First-principles data

lithium indium arsenide (LiInAs) (P-3m1, no. 164) by GGA-PBEsol → lowest optical phonon at the zone centre (negative if imaginary) 50.34 cm⁻¹
KLiZnO2 (P3m1) by MACE-MPA-0 (machine-learned potential) → lowest optical phonon at the zone centre (negative if imaginary) 103.7 cm⁻¹
hafnium carbide (Hf2C) (P-31m, no. 162) by GGA-PBEsol → lowest optical phonon at the zone centre (negative if imaginary) 64.49 cm⁻¹
magnesium indium aluminum oxide (MgInAlO4) (R3m, no. 160) by MACE-MPA-0 (machine-learned potential) → lowest optical phonon at the zone centre (negative if imaginary) 118.9 cm⁻¹
strontium tin fluoride (Sr2SnF8) (C2/m, no. 12) by SevenNet-0 (machine-learned potential) → lowest optical phonon at the zone centre (negative if imaginary) 84.84 cm⁻¹
PbCd2SeTe2 (Cm, no. 8), +1.5% uniaxial strain along [010] by r²SCAN → lowest optical phonon at the zone centre (negative if imaginary) 23.91 cm⁻¹, mean electronic relative permittivity 7.467, long-wavelength refractive index (mean over directions) 2.732
calcium platinum gold phosphide (Ca2PtAuP2) (P-6m2, no. 187), +4.5% biaxial strain in the (001) plane by r²SCAN → lowest optical phonon at the zone centre (negative if imaginary) 40.45 cm⁻¹
YCs2BiSeS3 (Pm) by GGA-PBEsol → lowest optical phonon at the zone centre (negative if imaginary) 41.05 cm⁻¹, mean electronic relative permittivity 6.518, long-wavelength refractive index (mean over directions) 2.553
NiSi2 (Fm-3m), -1.5% biaxial strain in the (110) plane by CHGNet 0.3.0 (machine-learned potential) → lowest optical phonon at the zone centre (negative if imaginary) -32.79 cm⁻¹
CsKBr2 (R-3m), at 3 GPa by GGA-PBEsol → lowest optical phonon at the zone centre (negative if imaginary) 78.47 cm⁻¹, mean electronic relative permittivity 2.903, long-wavelength refractive index (mean over directions) 1.704, birefringence (extraordinary less ordinary index) 0.017
stannite Cu2CdGeSe4 (I-42m, no. 121), +1.6% uniaxial strain along [100], other dimensions held by PET-OMat-S+D3(BJ) (machine-learned potential) → lowest optical phonon at the zone centre (negative if imaginary) 38.06 cm⁻¹
Pb3MgSeTe3 (Amm2) by HSE → lowest optical phonon at the zone centre (negative if imaginary) 27.62 cm⁻¹
Yb2O2Se (P-3m1, no. 164) by GAM → lowest optical phonon at the zone centre (negative if imaginary) 91.69 cm⁻¹
TiW2C2 (Immm), on the lattice of TiNb2C2 by GGA-PBEsol → lowest optical phonon at the zone centre (negative if imaginary) 140.5 cm⁻¹
intermetallic Zr2TiAu (P4/mmm, no. 123) by HSE → lowest optical phonon at the zone centre (negative if imaginary) 90.60 cm⁻¹
cadmium zinc selenide (CdZn3Se4) (P3m1, no. 156) by r²SCAN → lowest optical phonon at the zone centre (negative if imaginary) 34.04 cm⁻¹, mean lattice thermal conductivity at 300 K 6.749 W/(m K), lattice thermal conductivity across the c axis at 300 K 7.582 W/(m K), lattice thermal conductivity along the c axis at 300 K 5.084 W/(m K), mean lattice thermal conductivity at 300 K with a single isotope of each element 6.980 W/(m K)